Simulation summary

formula	symmetry	system	theory	remark	result
reaction Pt(CH3)3(Cp)* + O* → Pt(cyclo[CCHCHCHCH])(CH3)3* + OH* on Pt(111)	-	-	harmonic transition-state theory on RPBE//rev-vdW-DF2	an adsorbate's ring lies on the surface, and has nearly left its metal; a pose with a barely broken bond is lower	log10 of the backward rate constant in s⁻¹ (300 °C, per site at unit coverages) 2.5
amorphous indium-zinc oxide (5:1 In:Zn)	-	In atom (bonded to 6 O; 2.73 Å from the defect) at interstitial H (charge -1; as a hydroxyl; nearest metals In at 2.6 Å, In at 2.7 Å, In at 2.7 Å, In at 3.0 Å and In at 3.1 Å)	DFT-r2SCAN	not checked against measurements; a learned potential made the glass; it may ionize in a larger cell; metals trap two of the electrons, and in HSE06 such forms are almost never as stable as charge +1; includes a lasting rearrangement of the glass; without the cell's charged background, about 0.2 eV higher per unit of positive charge; with the core hole its sign may differ	initial-state In 1s binding-energy shift (relative to its element's mean in the defect-free film) -0.17 eV; initial-state In 1s binding-energy shift (relative to the same atom without the defect) -0.17 eV
amorphous InGaZnO4 surface model (OH coverage = 6.9 nm⁻²)	-	band of the symmetric N-C stretch of CH2 bonded to C and N (mixed with the N-Si stretch of SiH2 bonded to N and O; rock of CH3 bonded to C; the lower in wavenumber of 2 such; one mode per cell) at the reacting site before the step O-H* + O-SiH2(NEt2)* → (O)2SiH2* + HNEt2 (earlier: SiH2(NEt2)2 binds at O-H and loses NEt2 as HNEt2), lateral cell size 1.2 nm²	DFT-PBEsol	not checked against measurements; one small patch, and a learned potential made the glass	infrared intensity (per cell, field normal to the surface) 0.0 km/mol
bilayer of GaSe-type GaInTe2 (Te-Ga-In-Te from the bottom) in AbbA CbbC stacking	-	anion positions in capital letters, lowest atomic plane first	rev-vdW-DF2 with spin-orbit coupling	not checked against measurements	valence band maximum relative to the vacuum above (at 0.12 of the way from Γ to K) -5.094 eV; share of the valence band maximum on layer 1 from the bottom 40 %; share of the valence band maximum on layer 2 from the bottom 60 %; conduction band minimum relative to the vacuum above (at Γ) -4.454 eV; share of the conduction band minimum on layer 1 from the bottom 51 %; share of the conduction band minimum on layer 2 from the bottom 49 %
AlN(10-10) fully covered with Al-NH2 and N-H groups (one NH2 per top Al, one H per top N)	-	Al atom (bonded to 3 Cl, and to 2 N of the surface) of intact adsorbed AlCl3, coverage = 1.08/nm2	HSE06 ΔSCF on r2SCAN+rVV10 geometries	not checked against measurements	core-level Al 2p3/2 binding-energy shift (relative to Al bonded to 3 Cl in gaseous AlCl3) -4.26 eV
a bilayer of H-MoSTe (Te-Mo-S from the bottom) on MoSe2 with its upper layer shifted 5/12 of the cell's long diagonal from AbA AbA stacking	-	sites lettered from the bottom, anions in capitals, strained to a common lattice, AbA BcB is at 1/3	r2SCAN+rVV10	not checked against measurements	energy relative to AbA BcB stacking 6.54 meV per unit cell; interlayer spacing between the facing atomic planes 3.551 Å; electrostatic potential step (vacuum above minus below) -1422.6 mV
short-circuited Ru(0001)/HfO2(111)/Ru(0001) capacitor with a polar Pca2_1 film	-	6 cation planes thick, hcp Ru strained to fit the film, abrupt single-domain model, polarization counted from cubic fluorite, with 1/2 O removed and 1/2 N added for each outermost cation at its top interface, at the bottom electrode	TASK on r2SCAN+rVV10 geometries	the same calculation in r2SCAN+rVV10 missed its lab check; includes any change in the interface's bonding	change in the electron barrier on polarization switching (pointing away from the electrode minus toward it) -0.32 eV
short-circuited CoSi2/o-Hf0.5Zr0.5O2/CoSi2 heterostructure (polar Pca2_1 phase, Co-terminated electrodes, all layers (001)-oriented)	-	ordered alloy slab spanning 8 cation planes, fluorite-phase CoSi2 constrained to the film's in-plane lattice, one domain, abrupt interfaces, polarization defined against cubic fluorite	RPBE on r2SCAN+rVV10 geometries	not checked against measurements; the electrode is strained by up to 5.1%	out-of-plane electric field in the film (negative if it opposes the polarization) 8.6 MV/cm
monoclinic HfO2	P21/c	La-Nb pair (La_Hf–Nb_Hf), charge -1, spin 1/2, about C1 symmetry, nucleus: Hf with 7 O at 2.06 to 2.26 Å, 3.42 Å from the atom with the most spin	PBEsol on HSE06 geometries	-	net spin on the atom (in its Voronoi cell) 0.011 electrons
Hf(CH3)2Cp adsorbed on Hf/N-terminated HfN(100)	-	-	optB88-vdW//rev-vdW-DF2	the same calculation in rev-vdW-DF2 missed its lab check	formation energy (against Hf(s), CH4(g) and H2(g)) 3.88 eV
missing oxygen atom in amorphous In-Hf-Zn oxide with In, Hf and Zn in the atomic ratio 3:1:2	-	site-averaged value	HISS	a learned potential made the glass; not checked against measurements; some of its traps are shallow in r2SCAN, and may ionise in a larger cell; leaves out sites that trap nothing; at some sites another trap is over 1 eV lower	transition level below conduction band (+2/0) -0.02 eV; transition level below conduction band (+2/0, after any downhill hop at each charge) -0.13 eV; transition level below conduction band (+2/0, with both charges kept at one site) 0.40 eV
(0001) surface of β-Si3N4 bearing 6.0 NH2 and 6.0 NH per square nanometer	-	band of the rock of NH2 bonded to Si (mixed with the bend of CH bonded to two C and Ru; 2 modes per cell) at the reacting site after the step N-H* + Ru(EtCp)(dmpd) → N-Ru(EtCp)* + Hdmpd (dmpd = 2,4-dimethylpentadienyl), lateral cell size 1.5 nm²	r2SCAN+rVV10	such values missed their lab check in r2SCAN+rVV10; the product may have lower forms	harmonic wavenumber (intensity-weighted mean) 907 cm-1; harmonic wavenumber with D in place of H 717 cm-1